Simulation summary

DFT (r2SCAN) predicts that OsIrB₂ (space group P6̄m2) has a formation energy of -0.23 eV/atom.
r2SCAN+rVV10 predicts that Cd₃SbI₃ (space group Amm2) has a formation energy of -0.45 eV/atom.
r2SCAN+rVV10 gives CaAlGeH (space group P3m1) a formation energy of -0.56 eV/atom.
r2SCAN+U gives Mg₂Cr₃O₈ (space group P6₃mc) a formation energy of -2.36 eV/atom.
DFT (r2SCAN) gives Ti₃TaC₂N₂ (space group R3̄m) a formation energy of -1.41 eV/atom.
r2SCAN+rVV10 gives AuF₅ (space group C2/c) a formation energy of -0.90 eV/atom.
DFT-PBE gives CsI (space group Cmcm) a formation energy of -1.54 eV/atom. Experimentally, CsI (Pm-3m) has a formation enthalpy of -337 kJ/mol (298 K).
hybrid DFT (HSE06) gives 2H-BaMnO3 (space group P63/mmc) a formation energy of -2.31 eV/atom.
r2SCAN+U gives KFe₄Pa₃O₁₂ (space group Amm2) a formation energy of -2.77 eV/atom.
DFT (r2SCAN) gives DyPt2Si (space group Pnma) a formation energy of -1.26 eV/atom.
r2SCAN+U gives Fe₂O(BO₃) warwickite (space group P2₁/c) a formation energy of -1.99 eV/atom.
DFT-PBE gives CuMnSeI (space group P4/nmm) a formation energy of -0.33 eV/atom.
DFT-PBEsol gives SmNi₄Cd (space group F4̄3m) a formation energy of -0.33 eV/atom.
DFT (r2SCAN) gives Cr₂O₅ (space group C2/c) a formation energy of -1.74 eV/atom.
r2SCAN+rVV10 predicts that Ba₂IF₃ (space group P3̄m1) has a formation energy of -3.72 eV/atom.
DFT-PBE predicts that NiAlGe (space group F-43m) has a formation energy of -0.41 eV/atom.